Simulation summary

Cd4SnSe5 (space group C2/m), Bi substituting for Cd (site 1 of 2), 1 in 12; PBEsol; density of states within about 0.4 eV of the Fermi level 0.103 states/eV per atom